double perovskite Cs$_2$AgInBr$_6$ in Fm$\bar{3}$m, #225, at 1.5 GPa / PBE / lowest optical phonon at the zone centre (negative if imaginary): 11.07 cm⁻¹
rhombohedral ScInN$_2$ in R3m, #160 / PBE (remark: without LO-TO splitting) / top optical phonon: 570 cm⁻¹
monoclinic SrAg$_4$BaO$_4$ in C2, #5 / PBEsol (remark: doubtful: it relaxed to a cell whose proportions differ from the given one's by over 8%) / calculated band gap: 1.5 eV
monoclinic HfSi$_5$N$_8$ in Pm, #6 / PBE / volume: 12 Å³ per atom
monoclinic Ge$_3$SiO$_8$ in P2/m, #10 / r²SCAN / volume: 9 Å³ per atom
GeSe, sheet, +2.4% uniaxial strain along a shortest lattice vector, other dimensions held / PBEsol / mean distance to the nearest neighbour: 2.500 Å / height between the outermost atoms: 2.630 Å / shortest distance from Ge to its first shell of neighbours: 2.500 Å / longest distance from Ge to its first shell of neighbours: 3.049 Å
tetragonal CsRbSn$_2$Br$_6$ in P4/mmm, #123 / PBE / calculated band gap: 0.7 eV
cubic YTiFe$_4$ in F$\bar{4}$3m, #216 / PET-OMat-S (machine-learned potential) / bulk modulus: 94 GPa